## B₃PAsSb (space group No. 8), -1.6% uniaxial strain along [100]
HLE17 results
computed bandgap: 1.3 eV

## Ta-Nb-Pt compound Ta₃Nb₅Pt₂ (space group No. 38), +3.6% shear strain between [010] and [100]
r2SCAN+SOC results
DOS near EF (about ±0.2 eV): 1.018 states/eV per atom
E(ε) − E(0): 4.139 meV per atom
shearing stress (τ): 2.246 GPa

## La4CoIr3Ge4 (space group I-42m)
PBEsol+DMFT results
maximum dynamically screened moment of a d shell in the paramagnetic state: 0.725 μB
largest equal-time local magnetic moment of any d shell: 1.503 μB
quasiparticle mass enhancement: 1.716

## Pt2Au (space group Fd-3m)
HSE06 results
volume: 17 A^3/atom

## Hg₂Mg₄SeTe₅ (space group No. 156), +1.6% uniaxial strain along [11-20]
PBEsol results
E(ε) − E(0): 0.760 meV per atom
uniaxial stress (+ tensile, − compressive): 0.480 GPa

## Ta₅NbC₆ (tantalum niobium carbide) (space group No. 189)
PBEsol results
DOS near EF (about ±0.4 eV): 0.564 states/eV per atom
modulus of rigidity (Hill average): 83.23 GPa
Hill-averaged Young's modulus: 227.0 GPa
c11: 321.3 GPa
c12: 244.8 GPa
c13: 217.3 GPa

## HfO2 (space group Pca21)
AM05 results
computed bandgap: 4.4 eV
expt.: HfO2 (monoclinic, P21/c): band gap = 5.8 eV

## Ta₄WN₅ (tantalum tungsten nitride) (space group No. 187)
LDA results
formation energy: -1.4 eV per atom

## K₃P (potassium phosphide) (space group No. 194)
PBEsol results
frequency of the lowest Γ-point optical mode (negative values denote imaginary frequencies): 59.55 1/cm

## AgInSn (space group P42/mmc)
HSE06 results
volume: 25 A^3/atom

## TaTiN₂ (tantalum titanium nitride) (space group No. 189)
PET-OMAD-S (machine-learned potential) results
remark: without LO-TO splitting
highest optical phonon frequency at Γ: 640 1/cm

## Hf₅InN₄ (hafnium indium nitride) (space group No. 6)
r2SCAN+D3(BJ) results
DOS near EF (about ±0.4 eV): 0.261 states/eV per atom
modulus of rigidity (Hill average): 108.3 GPa
Hill-averaged Young's modulus: 271.1 GPa
highest Γ-point phonon frequency of the simulation cell: 567.9 1/cm
mixing energy relative to In₃N₂ and Hf₃N₂ in the R3̄m structure: -75.02 meV per atom
ν (Hill average): 0.252